Compound, Case, Theory, Remark, Result
"InGaZnO4 (amorphous, low density, 5.24 g/cm³)", "Zn atom (neighbours O at 1.90, 1.95, 2.03 and 2.30 Å; H at 1.76 Å; nearest metal Ga at 2.90 Å; 1.76 Å from the defect) at interstitial H (charge 0; as H on metal; nearest metals Zn at 1.8 Å, In at 2.7 Å, In at 3.0 Å, Zn at 3.4 Å and Zn at 3.5 Å)", r2SCAN, a learned potential made the glass; the isotropic part lacks core polarization; this form is never the stable one in HSE06, isotropic HFCC of ⁶⁷Zn -38.7 MHz; zinc-67 principal hyperfine parameter A of smallest magnitude -13.5 MHz; principal ⁶⁷Zn hyperfine coupling constant of intermediate magnitude -44.8 MHz; largest-magnitude principal value of the ⁶⁷Zn hyperfine tensor -58.0 MHz
bare W(110), "Mo(CO)6 adsorbed on a full inhibitor layer of benzenethiol (bound by PhSH → C6H5* + S* + ½ H2; 2.0 per nm²), less one molecule per cell,, 1.48 nm² cell, gas at 10 Pa", transition-state theory on r²SCAN+rVV10, not checked against measurements; with estimated vibrations, "log10(equilibrium coverage) of the molecularly adsorbed species at 250 °C, as a fraction of sites and with reactions neglected -8.9"
"amorphous SiO2 with a methylated surface, used as a model of SiOCH, having 2.8 Si-CH3 and 1.4 OH per square nanometer", "reaction [C2H3O2]* + Ru(cymene)(chd) → [C2H3O2]Ru(cymene)* + chd (Ru(cymene)(chd) = (1,3-cyclohexadiene)(p-cymene)ruthenium) at a full inhibitor layer of acetic acid (bound by AcOH + OH* → C2H3O2* + H2O; 0.7 per nm²), 1.45 nm² surface unit cell, gas-phase pressure of 10 Pa", transition-state theory on r²SCAN+rVV10, "not checked against measurements; from a constrained structure, not a true saddle; one patch of a glass that a learned potential made; the constraint may raise the top; the slab may have a lower form; the true top may be higher; with estimated vibrations", "log10 of the frequency factor for reaction of the adsorbed molecule in s⁻¹ at 250 °C 11.9; log10 k_fwd (k_fwd in s⁻¹, adsorbed reactant) at 250 °C -19.6"
bare Ru(0001), "(cyclopentadienyl)tris(dimethylamido)hafnium adsorbed on a full inhibitor layer of C6H6 (bound by C6H6 → C6H6*; 2.5 per nm²), 1.57 nm² cell, gas at 10 Pa", transition-state theory on optB88-vdW//r²SCAN+rVV10, not checked against measurements; with estimated vibrations, "log10(equilibrium coverage) of the molecularly adsorbed species at 250 °C, as a fraction of sites and with reactions neglected -7.0"
"clean, 2×1-reconstructed (001) face of silicon", "band of the rock of AsH2 bonded to Si (one mode per cell) at the reacting site after the step AsH3(g) → AsH2* + H* (at neighbouring atoms of two dimers in one row (bare Si and bare Ge)), simulation cell of 2.4 nm²", r²SCAN+rVV10, "not checked against measurements; this method's intensities are noisy on Si and Ge, and weak ones by twofold or more; the product may have lower forms", infrared band strength per cell for out-of-plane polarisation 3.1 km/mol
non-crystalline HfO2 with 6.7 surface OH per nm², "reaction O-H* + AlMe2(OiPr) → O-AlMe(OiPr)* + CH4 (first ligand exchange), surface supercell of 1.19 nm²", transition-state theory on ωB97M-V//r²SCAN+rVV10, r2SCAN+rVV10 missed its lab check on barriers; one patch of a glass that a learned potential made, "log10[k(100 °C)/s⁻¹], starting from the adsorbed state 0.5; log10[k(200 °C)/s⁻¹], starting from the adsorbed state 2.9; log10[k(300 °C)/s⁻¹], starting from the adsorbed state 4.4; log10[k(400 °C)/s⁻¹], starting from the adsorbed state 5.5"
CH2C(O)CHC(C)O adsorbed on the Mo(321) surface, -, rev-vdW-DF2, this method missed its lab check, "energy of formation from CH4(g), H2O(g) and H2(g) 2.60 eV"